DFT results

At the r2SCAN+rVV10 level, the (01-2) facet of LiSiF$_5$ (P-1, no. 2) shows an ionization potential (IP) of 9.18 eV.
At the the study of a defect (r2SCAN, against HSE06's band edges) level, an Ag interstitial in Y$_3$Si$_6$N$_{11}$ (P4bm, no. 100) shows a ΔH$_f$ of the defect at E$_F$ = E$_{VBM}$ + E$_g$/2 in its most favorable growth limit of 1.94 eV and an interstitial formation energy at mid-gap (elemental reference) of 1.94 eV.
At the the study of a defect (r2SCAN+rVV10, against HSE06's band edges) level, a N interstitial in Ba$_2$Cu$_2$S$_3$ (C2/m, no. 12) shows a ΔH$_f$ of the defect at E$_F$ = E$_{VBM}$ + E$_g$/2 in its most favorable growth limit of 3.20 eV and an interstitial formation energy at mid-gap (elemental reference) of 2.17 eV.
At the the study of adsorption in HSE06+D4 (starting from r2SCAN's structures) level, the (0001) facet of Co$_2$AlSi$_2$ (P-3m1, no. 164) shows an E$_{ads}$(H) from HSE06+D4 of -0.48 eV, an energy of adsorption of CO from the D4-corrected HSE06 hybrid functional of -1.40 eV and a HSE06+D4 adsorption energy difference ΔE_H* − ΔE_CO* of 0.91 eV.
According to r2SCAN, CaZn$_2$As$_2$ (P-3m1, no. 164) has a theoretical smallest direct band-gap energy E$_g$,dir of 0.87 eV and a theoretical band gap including spin-orbit coupling of 0.78 eV.
According to RPBE, the (110) surface of HfZrRu2 (Fm-3m) has a RPBE molecular adsorption energy of H$_2$O of -0.58 eV.
According to r2SCAN, CdGa$_2$SnAs$_4$ (I-4, no. 82) has a G of 35 GPa and a Young's modulus (Y) of 89 GPa.
At the r2SCAN level, a Cl interstitial in hexagonal palladium monotelluride shows a binding energy of a single interstitial Cl atom of -1.21 eV, an excess volume of the cell with one added Cl atom over the pristine cell of 29.0 Å³ and a change in total magnetic moment of the cell on adding one Cl atom of 0.00 μ_B.